Formula; System; Method; Remark; Reacting C-H distance at the transition state [Å]; Reacting H-Ru distance at the transition state [Å]; Reacting C-Ru distance at the transition state [Å]
clean Ru(0001); "reaction HfCp(NMe2)3 → C11H22HfN3* + H* (by C-H scission; HfCp(NMe2)3 = (cyclopentadienyl)tris(dimethylamido)hafnium) at a full inhibitor layer of methanethiol (bound by MeSH → CH3S* + ½ H2; 6.3 per nm²), less one molecule per cell,, 1.57 nm² cell"; r²SCAN+rVV10; the inhibitors move aside, over an unknown barrier; 1.81; 1.72; 2.68